First-principles data

1. HgGa4As4S (R3m): Boltzmann equation in the hybrid HSE06 coherence fraction κ$_C$/κ$_L$ at 300 K (HSE06, BTE) 1.58 %, ratio of κ$_L$ along the most conductive direction to that along the least conductive at 300 K (Boltzmann transport, HSE06) 4.20, κ$_L$ along the lowest-κ direction at 300 K (HSE06, BTE) 2.18 W/(m K), avg. phonon linewidth/frequency (300 K, BTE, HSE06) 1.21 %, HSE06-BTE ⟨κ$_l$⟩ at 300 K 6.81 W/(m K), directionally averaged HSE06 κ$_L$ at 300 K with 20 nm grains 2.79 W/(m K)
2. AsHf$_9$Re$_4$ (#194): r²SCAN, from the optical spectrum plasma frequency ω$_p$ of the free electrons 1.99 eV
3. S$_6$Sc$_5$ (#12): DFT (PBEsol) B$_0$ 89 GPa
4. chalcopyrite As$_2$CdSn: Boltzmann equation in r²SCAN+rVV10 (remark: without scattering by electrons) lattice thermal conductivity anisotropy ratio κ$_{max}$/κ$_{min}$ at 300 K (BTE, r2SCAN) 1.00, smallest eigenvalue of the κ$_L$ tensor at 300 K (r2SCAN-BTE) 7.97 W/(m K), isotropic average of the lattice thermal conductivity tensor at 300 K (Boltzmann transport, r2SCAN meta-GGA) 7.97 W/(m K), direction-averaged lattice thermal conductivity κ$_L$ for 20 nm grains at 300 K from dispersion-corrected r2SCAN 1.67 W/(m K) [measured: thermal conductivity 4 W/(m K) (chalcopyrite, 300 K)]
5. HfO$_4$Sn (#13): r²SCANh, of the electrons alone, at long wavelengths linear birefringence 0.055, n 2.011
6. Ba$_5$In$_6$O$_{14}$ (#36): r2SCAN meta-GGA heat of formation -2.2 eV per atom
7. La5Ge5Si2 (C2/m): r2SCAN meta-GGA B$_0$ 69 GPa
8. rutile CrO2 (P42/mnm): Boltzmann equation in r²SCAN+U (remark: without scattering by electrons or spins) lattice thermal conductivity anisotropy κ$_{max}$/κ$_{min}$ at 300 K (r2SCAN+U, BTE) 1.72, lowest directional κ$_L$ at 300 K (r2SCAN+U, phonon BTE) 30.85 W/(m K), r2SCAN+U direction-averaged lattice thermal conductivity κ$_L$ at 300 K 38.27 W/(m K)
9. Fe2GdGe2 (I4/mmm, #139): r2SCAN meta-GGA calculated density 8.14 g cm⁻³, formation energy with respect to competing phases -22 meV per atom, cohesive energy E$_c$ 4.67 eV per atom, N(E$_F$) 0.34 per eV per atom
10. Zn2Fe7O12 (I41/amd): r²SCAN+U total magnetic moment per atom 1.2 μ_B/atom
11. ThY$_2$ (#166): r2SCAN meta-GGA heat of formation 0.0 eV per atom
12. BaBiSe2F (P4/nmm): optB86b-vdW total magnetic moment per atom 0.0 μ_B/atom
13. crednerite CuMnO$_2$: r²SCAN+U with independent particles and r²SCAN+U's gap spread in the absorption edge across light polarizations 0.16 eV, ion-clamped dielectric constant within the independent-particle approximation (IPA) 6.84, absorption coefficient at 589 nm 12.54 per μm, maximum theoretical power conversion efficiency (PCE) of a solar absorber layer 30 nm thick 10.2 %
14. BeCdSe$_2$ (#122), temperature: 300, bands: hse06, carriers: holes, doping: 19: strained cells' stresses (r²SCAN+rVV10) longitudinal elastic modulus (AMSET input) 105 GPa
15. Y3Ge6N11 (P4bm): r²SCAN with independent particles and HSE06's gap, at 589 nm birefringence at 589 nm (if below the direct band gap) 0.016, refractive index at 589 nm (for photon energies below the direct gap) 2.30
16. POBr3 (Pnma): HSE06+D3 calculated direct band gap 4.58 eV, calculated density 3.48 g cm⁻³, formation energy with respect to competing phases 0 meV per atom [measured: POBr3 (phase not stated): density 3.342 g/cm³ (194 K)]
17. SbSc$_2$Sn (#166): r²SCAN, from the optical spectrum plasma frequency ω$_p$ of the free electrons 3.92 eV
18. spinel MnO$_2$: r²SCAN+U (remark: without scattering by spins) lattice thermal conductivity along the a axis at 300 K from the Boltzmann transport equation with r2SCAN+U 49.58 W/(m K), κ$_{lat}$,b (300 K, BTE, r²SCAN+U) 49.58 W/(m K), κ$_L$ along c at 300 K (r2SCAN+U, phonon BTE) 49.58 W/(m K), phonon thermal conductivity κ$_{ph}$ in the direction where it is highest, from the Boltzmann equation with r2SCAN+U at 300 K 49.58 W/(m K), average κ$_L$ at 300 K without isotope scattering (r2SCAN+U, phonon BTE) 49.64 W/(m K) [measured: MnO2 (α, I4/m): thermal conductivity 0.65 W/(m K) (300 K, n-type, hydrothermally synthesized sample)]
19. Zn3SeS2 (Cc): AMSET without the carriers' screening of phonons (r²SCAN's bands fitted to HSE06's, with spin-orbit coupling) POP share of the total electron scattering rate at 900 K (pure crystal) 95 %, AMSET n-type PF_best/PF_worst at 900 K and the optimal doping for the best axis 1.0, maximum n-type power factor along the best axis at 900 K (AMSET) 4.7 μW/(cm K²), electrical conductivity at an electron concentration of 10¹⁹ cm⁻³ and 900 K (AMSET) 77 S/cm, AMSET carrier mobility at an n-type doping level of 10¹⁹ cm⁻³ and T = 900 K 48 cm²/Vs
20. Cu$_3$In (#194), (21$\bar{3}$0)-oriented surface: r2SCAN meta-GGA surface energy 1.1 J/m²
21. In$_2$S$_2$Se (#109): HSE06 with spin-orbit coupling conduction-band density of states mass m$_d$* on the n-type side 0.29 m_0, calculated smallest vertical gap relative to the band gap E$_g$ 0.00 eV
22. Na3In2Sn (I41/amd): r2SCAN meta-GGA V/N 26 Å3/atom
23. Mg8V5O16 (C2/m), gap: HSE06, wavelength: 365, period: 100, width: 30, height: 150: r²SCAN+U with the gap of HSE06, with independent particles refractive index n of the film at 365 nm 1.99, k (film, λ = 365 nm) 0.09
24. Pt$_5$Rh$_2$ (#12): r2SCAN meta-GGA B$_0$ 250 GPa